First-principles data

mBJ gives CHf₂O₆ (space group C222, No. 21) a computed direct gap Eg,dir of 6.708 eV.
WC gives ordered Ta₀.₅Nb₀.₅N (space group Pc, No. 7) a computed direct gap Eg,dir of 0.735 eV.
DFT (LDA) predicts that Al₅As₆Ga (space group Pmm2, No. 25) (-1% uniaxial deformation along [010]) has a computed direct gap Eg,dir of 1.316 eV.
When PbTe (Fm-3m) is measured, the smallest direct gap is 0.32 eV (rocksalt, 300 K). GW (G₀W₀@PBE) gives altaite (lead telluride) a computed direct gap Eg,dir of 1.054 eV.
GW (G₀W₀@PBE) predicts that SrAs2O6 (space group P-31m) has a computed direct gap Eg,dir of 5.742 eV.
DFT-r2SCAN predicts that CdPb2Te3 (space group P-3m1) has a computed direct gap Eg,dir of 1.154 eV.
As measured, unstrained SnO2 (rutile, P42/mnm) has a band gap of 3.7 eV. HSE06@PBE gives rutile SnO2 (space group P42/mnm) (-0.8% biaxial strain in the (001) plane) a computed direct gap Eg,dir of 2.807 eV.
DFT-r2SCAN gives silver sulfide bromide (Ag₃SBr) (space group R32, No. 155) a computed direct gap Eg,dir of 1.432 eV.
Experimentally, CdS (cubic, F-43m) has a band gap of 2.5 eV (298 K). HSE06@PBE gives cadmium sulphide (CdS) (space group P6₃mc, No. 186) a computed direct gap Eg,dir of 1.940 eV.
HSE06@PBE predicts that Mo2SSe2Te (space group P3m1) (+1.5% biaxial strain in the (0001) plane) has a computed direct gap Eg,dir of 1.849 eV.
DFT-PBE gives ordered Al₀.₇₅In₀.₂₅As (space group P4̄3m, No. 215) (+0.5% uniaxial deformation along [110]) a computed direct gap Eg,dir of 1.117 eV.
PBE0@PBE predicts that barium aluminum tantalate (Ba₂AlTaO₆) (space group Fm3̄m, No. 225) has a computed direct gap Eg,dir of 6.136 eV.